{"formula": "InSmBa₂Te₅", "sg": "Cmc2₁", "xc": "r2SCAN+rVV10 shifted to the HSE06 gap", "remark": "4f levels left out", "calculated onset above band gap [eV]": 0.15, "onset of direct absorption at 10 per μm [eV]": 2.58, "direct absorption at 589 nm [per μm]": 4.5, "efficiency of an ideal solar cell 0.5 μm thick by direct absorption [%]": 27.9}
{"formula": "NpLiCs₂Br₆", "sg": "Fm-3m", "xc": "r2SCAN+rVV10", "energy above hull [meV/atom]": 8, "cohesive energy [eV/atom]": 3.67, "density [g/cm³]": 4.78}
{"formula": "RbUNbO6", "sg": "Imma", "xc": "DFT (r2SCAN)", "electrons per atom (filled shells, Rb 4p)": 6.0, "band centre from the valence band top (filled shells, Rb 4p) [eV]": -9.50, "electrons per atom (filled shells, U 6d)": 1.7, "band centre from the valence band top (filled shells, U 6d) [eV]": -3.28, "electrons per atom (filled shells, U 5f)": 2.4, "band centre from the valence band top (filled shells, U 5f) [eV]": -2.00}
{"formula": "sodium astatide", "sg": "Fm-3m", "xc": "r2SCAN+rVV10 shifted to the HSE06 gap", "onset of direct absorption at 10 per μm [eV]": 4.44, "direct absorption at 589 nm [per μm]": 0.00, "efficiency of an ideal solar cell 0.5 μm thick by direct absorption [%]": 1.5}